Ba4Hf3O10 (space group I4/mmm) by PET-OMAD-S (machine-learned potential) → volume 15.2 Å³/atom
ZnLiCl3 (space group No. 36) by r2SCAN+D3(BJ) → lattice constant a 3.658 Å, lattice constant b 19.03 Å, lattice constant c 6.077 Å, density 2.805 g/cm³, mean distance to the nearest neighbour 2.288 Å
Mn2CoFe3 (space group No. 12) by SevenNet-0 (machine-learned potential) → bulk modulus 192 GPa
BaSi7P10 (space group P1), -1.6% biaxial strain in the (001) plane by HSE06 hybrid DFT → longest distance from P to its first shell of neighbours 2.297 Å, strain normal to the (001) plane 0.797 %
Ta2Se3 (space group No. 11), under biaxial strain of +1.5% in the (100) plane, other dimensions fixed by r2SCAN meta-GGA → density of states within about 0.2 eV of the Fermi level 0.416 states/eV per atom, energy relative to the unstrained cell 5.092 meV/atom, mean in-plane stress, positive in tension 2.566 GPa
NbHf2Si2Ge (space group No. 65) by DFT-LDA → calculated band gap 0.00 eV
ordered In0.5Al0.5Se (space group No. 8) by DFT (PBEsol) → formation energy -0.62 eV/atom
ordered CdGe0.5Si0.5As2 (space group No. 121) by PET-MAD-S 1.6 (machine-learned potential) → volume 24.8 Å³/atom
InNbHf2 (space group No. 63) by r2SCAN meta-GGA → bulk modulus 122 GPa
SrAg6Sn2 (space group P4/mmm) by HSE06 hybrid DFT → calculated band gap 0.00 eV
Sn2PbS3 (space group No. 164), ε_[1-100] = -0.75%, uniaxial by optPBE-vdW → volume 26.1 Å³/atom
TaCa2O3 (space group No. 71) by r2SCAN meta-GGA → longest distance from Ca to its first shell of neighbours 2.373 Å
K2NaNF6 (space group Fm-3m) by r2SCAN+D3(BJ) → formation energy -1.76 eV/atom
AlGeP (space group P3m1) by DFT (PBEsol) → formation energy -0.33 eV/atom
In7P4As3 (space group No. 160), R3m configuration, 14% heteroatomic pairs by MS0 → calculated smallest direct gap 0.329 eV
In2Zn2AgAu (space group No. 156) by r2SCAN meta-GGA → volume 20.2 Å³/atom